crystal  space group  system  theory  remark  result
TaSi2  #180  isolated 2.4 nm thick (0001) slab, conduction along [11-20] at 300 K, 11 atomic planes thick  PBEsol on rescaled r²SCAN geometries  not checked against measurements  ballistic-limit G/W 12.9 G₀/nm; ballistic conductance normalised to cross-sectional area 0.418 ×10¹⁵ S/m²; area-normalized ballistic conductance relative to bulk 1.12; bulk-normalized conductivity (CRTA, same τ as bulk) 0.824
CoSi  P213  P trapped at a vacancy of Si, P next to 7 Co and 6 Si, including the vacancy's formation, P taken from P2 gas, removed Si referred to the pure element  RPBE on rescaled r²SCAN geometries  not checked against measurements  solution energy without ZPE correction -0.15 eV; energy of dissolution (r2SCAN ZPVE included) -0.11 eV
interstitial Co in amorphous GeS2  -  EF at midgap  PBEsol on r²SCAN geometries  not checked against measurements; a learned potential made the glass; the guest binds to a flaw of the glass in some cells; this method may prefer other sites  equilibrium charge state 0.00 e
pristine molybdenum (110) substrate  -  C atom (bonded to O and 3 C; C-O 1.42 Å, C-C 1.53 Å) of intact adsorbed Hf(OtBu)4, coverage = 0.65/nm2  r²SCAN ΔSCF on r²SCAN+rVV10 geometries  not checked against measurements; the hole is probably overscreened in this small cell; a charge-transfer final state, so the main line may lie higher  core-level C 1s binding-energy shift (relative to C bonded to O and 3 C in gaseous Hf(OtBu)4, after adding the adsorbate-free surface's work function) -0.21 eV; final-state (screening) part of the C 1s shift (relative to C bonded to O and 3 C in gaseous Hf(OtBu)4, after adding the adsorbate-free surface's work function) -1.54 eV
amorphous In-Ga-Zn oxide (In:Ga:Zn = 5:1:6)  -  In atom (with a share of the trapped electrons; neighbours O at 2.12, 2.15, 2.16, 2.22 and 2.52 Å; nearest metal Zn at 2.94 Å; 4.73 Å from the defect) at interstitial H (charge -1; as a hydroxyl; nearest metals In at 2.6 Å, In at 2.6 Å, In at 2.6 Å, Ga at 2.7 Å and Zn at 2.9 Å)  HSE06 ΔSCF on r²SCAN geometries  not checked against measurements; a learned potential made the glass; it may ionize in a larger cell; metals trap two of the electrons, and in HSE06 such forms are almost never as stable as charge +1; includes a lasting rearrangement of the glass; without the cell's charged background, about 0.2 eV higher per unit of positive charge  XPS chemical shift ΔEb of the In 3d level relative to its mean in the defect-free film -0.55 eV
clean α-Al2O3(1-102) surface  -  ordered monolayer of the amine C8H19N (R-NH2 → RNH2*, R = octyl), 1-molecule cell, 4.11 molecules/nm²  r²SCAN+rVV10 on rev-vdW-DF2 geometries  this kind of calculation missed its lab check; such changes were mostly too negative  coating-induced work function change Δφ from the vacuum level shift under flat-band conditions -2.19 eV
bare 4H-SiC(11-20)  -  surface Si atom (bonded to 3 C, and to C of the adsorbate; 0.1 Å below the adsorbate-free surface's top heavy atom; Si-C 1.80 to 1.94 Å, Si-adsorbate C 1.88 Å) beside intact adsorbed aniline, coverage 0.93 per nm²  r²SCAN ΔSCF on r²SCAN+rVV10 geometries  -  EB(Si 2p3/2) (adsorbate-free surface E_vac = 0, calibrated to one experimental line) 104.74 eV; ΔBE(Si 2p3/2) vs. the substrate peak -0.79 eV; Si 2p3/2 BE shift from the substrate line (initial-state part only) -0.98 eV; ΔBE_final(Si 2p3/2) vs. substrate peak 0.19 eV
wurtzite AlN  -  vacancy–Ca complex (VN–CaAl), charge +1, spin 1/2, about Cs symmetry, nucleus: Al with 3 N at 1.82 to 1.84 Å, 3.75 Å from the atom with the most spin  HSE06  the isotropic part lacks core polarization  aluminum-27 A-tensor principal value closest to zero -2.45 MHz; principal ²⁷Al hyperfine coupling of second-largest magnitude -9.24 MHz; principal ²⁷Al hyperfine coupling of largest magnitude -9.28 MHz
SiO2 on Si0.5Ge0.5(001) coherently strained to Si  -  Si dangling bond (backed by two Si and one Ge, a model of the Pb1 centre) near the interface, 1.0 Å into the Si0.5Ge0.5 from interface 1, total charge 0, reaction: Si• + NH3 → Si-NH2 + H  LC-ωPBE  one path at one site in one model; the bonds that change differ from those named; the released atom ends up bonded, not free; not checked against measurements  EIS − E(DB⁰) − E(NH3, gas) 0.08 eV; energy of the transition state with respect to the neutral dangling bond plus free NH3 1.96 eV
polar orthorhombic (Pca21) Hf0.5Zr0.5O2 with Sr on 6.25% of the cation sites and W on 6.25% of the cation sites  -  stress-free, one quasi-random Hf14Zr14Sr2W2O64 cell, uniform polarization reversal through the tetragonal structure  r²SCAN+rVV10  -  mean anion–cation relative displacement 0.549 Å; average dynamical charge per anion along the switching path -1.97 e
B diffusion along the (11-21)[1-100] symmetric tilt grain boundary in hcp Ru  -  -  PBEsol  the same calculation in r2SCAN missed its lab check  E_seg relative to the most stable bulk Ru site (negative = bound) -0.35 eV
TiSi2  #63  vacancy-mediated migration of Ge, substituting for Si, with an Si vacancy partner, cell setting a < c < b  r²SCAN  not checked against measurements  solute–vacancy binding energy (positive = attractive) 0.25 eV